Simulation summary

At the r²SCAN+rVV10 level, magnesium perchlorate (space group R-3, No. 148) shows a magnetization M of 0.00 μB per atom.

At the r²SCAN+rVV10 level, IrLaSi (space group P4/nmm, No. 129) shows a magnetization M of 0.00 μB per atom.

At the DFT (r2SCAN) level, Os3CoLaB4 (space group P2, No. 3) shows a magnetization M of 0.00 μB per atom.

At the r²SCAN+rVV10 level, Li4B12H12Cl2 (space group R-3, No. 148) shows a magnetization M of 0.00 μB per atom.